Simulation summary

| compound | symmetry | theory | remark | energy relative to the composition-weighted average of MgNi2Al and MgPd2Al in their P4/mmm forms [meV per atom] |
|---|---|---|---|---|
| Mg2Ni3PdAl2 | I4mm | LAK | doubtful: it includes the strain energy of another functional's geometry | 15.55 |